Computed values

[HSE06] terbium hexaboride(111) (#221), 7.1 Å thick film (remark: doubtful: the k-mesh, or the interpolation on it, may be too coarse): WF = 4.59 eV; vs measured: TbB6 (Pm-3m): work function = 3.26 eV (thermionic)
[r2SCAN+rVV10] tungsten tin sulfide (WSnS4) (#12), sheet, layer number N = 1: WF = 6.07 eV
[r²SCAN] intermetallic Co2Cu5(110) (#139), 8.8 Å thick film: WF = 4.47 eV
[HSE06] intermetallic NiAg2Al5(11-20) (#160), 7.1 Å thick film (remark: doubtful: the cells may differ in a second way, such as a distortion that only some of them made, so their differences needn't come from the stated change): WF = 4.15 eV
[mBEEF] intermetallic Pt2Ag(100) (#11), 8.1 Å thick film: WF = 4.85 eV
[PBEsol] strontium gallium silicide (SrGaSi) (#187), (11-20) face, 4.2 Å thick film: WF = 3.47 eV
[r²SCAN] intermetallic Hf4CuZn(110) (#123), 4.5 Å thick film: WF = 4.21 eV
[r²SCAN] gadolinium cobalt silicide (GdCoSi3) (#107), (100) face, 6.0 Å thick film: WF = 4.17 eV
[r²SCAN] alpha-Sr2CrO4(001), 12.6 Å thick film: WF = 3.09 eV
[PBEsol] intermetallic CaMgLa2(110) (#99), 10.4 Å thick film: WF = 2.95 eV
[BEEF-vdW] Pt8Pd (I4/mmm), (110) surface, 11.7 Å film: WF = 5.89 eV
[PBEsol] nickel arsenide (Ni2As) (#225), (111) face, 9.3 Å thick film: WF = 4.81 eV